1. amorphous Si3N4 with 4.3 NH2 and 4.3 NH per nm², reaction MoOF4 → MoOF3* + F* (opening one of the surface's Si-N bonds), 1.16 nm² cell, gas at 10 Pa: transition-state theory on optB88-vdW//r2SCAN+rVV10 (remark: r2SCAN+rVV10 missed its lab check on sticking probabilities; an electron probably moves on adsorption; its edge-sharing tetrahedra may be unusually reactive; one patch of a glass that a learned potential made; the product can fall back, so it assumes a further step that takes 1 s; the slab has a lower form) log10(net TOF / s⁻¹) at 150 °C, without competing reactions 1.9, log10(net TOF / s⁻¹) at 250 °C, without competing reactions 1.4, log10(net TOF / s⁻¹) at 350 °C, without competing reactions -0.2, log10(net TOF / s⁻¹) at 450 °C, without competing reactions -1.9
2. clean Ru(0001), reaction HfCp(NMe2)3 → C11H22HfN3* + H* (by C-H scission; HfCp(NMe2)3 = (cyclopentadienyl)tris(dimethylamido)hafnium) at a full inhibitor layer of hexafluoroacetylacetone (enol) (bound by Hhfac → C5HO2F6* + ½ H2; 2.5 per nm²), less one molecule per cell,, 1.57 nm² periodic slab, gas held at 10 Pa: transition-state theory on rev-vdW-DF2//r2SCAN+rVV10 (remark: not checked against measurements; a product has no bond to the surface, and might desorb; assumes that the H is carried off; with estimated vibrations) log10(net TOF / s⁻¹) at 150 °C, without competing reactions 2.7, log10(net TOF / s⁻¹) at 250 °C, without competing reactions 4.0, log10(net TOF / s⁻¹) at 350 °C, without competing reactions 3.8
3. a-Al$_{2}$O$_{3}$ with a surface OH coverage of 7.2 per nm², reaction O-H* + Ru(EtCp)2 → O-Ru(EtCp)* + EtCpH (Ru(EtCp)2 = bis(ethylcyclopentadienyl)ruthenium), 1.11 nm² periodic slab, gas held at 10 Pa: transition-state theory on rev-vdW-DF2//r2SCAN+rVV10 (remark: this method missed its lab check on sticking probabilities; includes a surface proton's move; one patch of a glass that a learned potential made; the slab has a lower form) log10(net TOF / s⁻¹) at 150 °C, without competing reactions -14.3, log10(net TOF / s⁻¹) at 250 °C, without competing reactions -11.9, log10(net TOF / s⁻¹) at 350 °C, without competing reactions -10.4, log10(net TOF / s⁻¹) at 450 °C, without competing reactions -9.3
4. a-SiO$_{2}$ with a surface OH coverage of 4.1 per nm², reaction O-H* + Ru(C6H6)(chd) → O-Ru(C6H6)(chd·H)* (Ru(C6H6)(chd) = (benzene)(1,3-cyclohexadiene)ruthenium) at a full inhibitor layer of (dimethylamino)trimethylsilane (bound by SiMe3(NMe2) + H* → SiC3H9* + C2H7N; 2.8 per nm²), 1.45 nm² periodic slab, gas held at 10 Pa: transition-state theory on r2SCAN+rVV10 (remark: not checked against measurements; a spectator ligand has slipped on or left its metal; one patch of a glass that a learned potential made; the product can fall back, so it assumes a further step that takes 1 s; the slab has a lower form; with estimated vibrations) log10(net TOF / s⁻¹) at 150 °C, without competing reactions -44.3, log10(net TOF / s⁻¹) at 250 °C, without competing reactions -38.8, log10(net TOF / s⁻¹) at 350 °C, without competing reactions -35.0
5. clean Cu(111), reaction MoCl5 → MoCl4* + Cl* at a full inhibitor layer of ethanol (bound by EtOH → C2H5O* + ½ H2; 4.7 per nm²), 1.48 nm² periodic slab, gas held at 10 Pa: transition-state theory on r2SCAN+rVV10 (remark: not checked against measurements; an unconfirmed saddle; the inhibitors move aside, over an unknown barrier; the product can fall back, so it assumes a further step that takes 1 s; with estimated vibrations) log10(net TOF / s⁻¹) at 250 °C, without competing reactions -4.5, log10(net TOF / s⁻¹) at 400 °C, without competing reactions -3.4, log10(net TOF / s⁻¹) at 550 °C, without competing reactions -2.7
6. bare TiN(100), reaction Ru(C6H6)(chd) → Ru(chd)* + C6H6* (Ru(C6H6)(chd) = (benzene)(1,3-cyclohexadiene)ruthenium) at a full inhibitor layer of aniline (bound by aniline → C6H6N* + ½ H2; 4.5 per nm²), less one molecule per cell,, 1.78 nm² cell, gas at 10 Pa: transition-state theory on r2SCAN+rVV10 (remark: not checked against measurements; a by-product's leaving isn't counted; from a constrained structure, not a true saddle; its electronic state is in doubt; with estimated vibrations) log10(net TOF / s⁻¹) at 150 °C, without competing reactions -31.7, log10(net TOF / s⁻¹) at 250 °C, without competing reactions -25.8, log10(net TOF / s⁻¹) at 350 °C, without competing reactions -21.8
7. a-HfO$_{2}$ with a surface OH coverage of 6.7 per nm², reaction [C2H5O]* + Hf(NMe2)4 → NMe2* + [C2H5O]Hf(NMe2)3 (Hf(NMe2)4 = tetrakis(dimethylamido)hafnium) at a full inhibitor layer of ethanol (bound by EtOH + OH* → C2H5O* + H2O; 5.9 per nm²), less one molecule per cell,, 1.19 nm² periodic slab, gas held at 10 Pa: transition-state theory on ωB97M-V//r2SCAN+rVV10 (remark: not checked against measurements; a higher saddle may lie on the way; an unconfirmed saddle; one patch of a glass that a learned potential made; with estimated vibrations) log10(net TOF / s⁻¹) at 150 °C, without competing reactions -19.7, log10(net TOF / s⁻¹) at 250 °C, without competing reactions -17.4, log10(net TOF / s⁻¹) at 350 °C, without competing reactions -15.9
8. clean Mo(110), reaction ZnEt2 → C4H9Zn* + H* (by C-H scission; ZnEt2 = diethylzinc), 1.12 nm² periodic slab, gas held at 10 Pa: transition-state theory on rev-vdW-DF2//r2SCAN+rVV10 (remark: this method missed its lab check on sticking probabilities; other bonds change too; with estimated vibrations) log10(net TOF / s⁻¹) at 150 °C, without competing reactions 4.4, log10(net TOF / s⁻¹) at 250 °C, without competing reactions 4.3, log10(net TOF / s⁻¹) at 350 °C, without competing reactions 4.3, log10(net TOF / s⁻¹) at 450 °C, without competing reactions 4.2
9. clean W(110), reaction Ru(EtCp)2 → C14H17Ru* + H* (by C-H scission; Ru(EtCp)2 = bis(ethylcyclopentadienyl)ruthenium) at a full inhibitor layer of pyridine (bound by pyridine → C5H4N* + ½ H2; 4.7 per nm²), 1.48 nm² periodic slab, gas held at 10 Pa: transition-state theory on rev-vdW-DF2//r2SCAN+rVV10 (remark: not checked against measurements; assumes that the H is carried off; the inhibitors move aside, over an unknown barrier; with estimated vibrations) log10(net TOF / s⁻¹) at 150 °C, without competing reactions -17.7, log10(net TOF / s⁻¹) at 250 °C, without competing reactions -14.6, log10(net TOF / s⁻¹) at 350 °C, without competing reactions -12.5
10. m-ZrO$_{2}$($\bar{1}$11) hydroxylated with 4.5 bridging OH nm⁻², reaction butanal → C4H7O* + H* (as an enolate), 1.33 nm² periodic slab, gas held at 10 Pa: transition-state theory on ωB97M-V//r2SCAN+rVV10 (remark: r2SCAN+rVV10 missed its lab check on sticking probabilities; a by-product's leaving isn't counted; includes a rearrangement of the surface; the product can fall back, so it assumes a further step that takes 1 s; with estimated vibrations) log10(net TOF / s⁻¹) at 150 °C, without competing reactions -5.5, log10(net TOF / s⁻¹) at 250 °C, without competing reactions -7.1, log10(net TOF / s⁻¹) at 350 °C, without competing reactions -8.3, log10(net TOF / s⁻¹) at 450 °C, without competing reactions -9.2
11. a-Ta$_{2}$O$_{5}$ with a surface OH coverage of 4.7 per nm², reaction C3H9OSi* + H2O → C3H10OSi + OH* at a full inhibitor layer of (dimethylamino)trimethylsilane (bound by SiMe3(NMe2) + H* → SiC3H9* + C2H7N; 3.9 per nm²), 1.27 nm² periodic slab, gas held at 10 Pa: transition-state theory on ωB97M-V//r2SCAN+rVV10 (remark: r2SCAN+rVV10 missed its lab check on layers' densities and losses; one patch of a glass that a learned potential made; the loss may only thin the layer; the slab has a lower form) log10(net TOF / s⁻¹) at 150 °C, without competing reactions -1.7, log10(net TOF / s⁻¹) at 250 °C, without competing reactions -1.1, log10(net TOF / s⁻¹) at 350 °C, without competing reactions -0.6, log10(net TOF / s⁻¹) at 450 °C, without competing reactions -0.3
12. clean Co(0001), reaction CoCp2 → C10H9Co* + H* (by C-H scission; CoCp2 = bis(cyclopentadienyl)cobalt) at a full inhibitor layer of (dimethylamino)trimethylsilane (bound by SiMe3(NMe2) → SiC5H14N* + ½ H2; 2.0 per nm²), less one molecule per cell,, 1.47 nm² periodic slab, gas held at 10 Pa: transition-state theory on optB88-vdW//r2SCAN+rVV10 (remark: not checked against measurements; assumes that the H is carried off; its electronic state is in doubt; with estimated vibrations) log10(net TOF / s⁻¹) at 150 °C, without competing reactions 4.3, log10(net TOF / s⁻¹) at 250 °C, without competing reactions 4.2, log10(net TOF / s⁻¹) at 350 °C, without competing reactions 4.2